Within r2SCAN+D3(BJ)-ATM, a two-dimensional structure of AlHOS (remark: doubtful: the cell and its end members may not have kept one structure) is found to have an energy of mixing from HAlO2 and HAlS2 as such sheets of -16.22 meV/atom.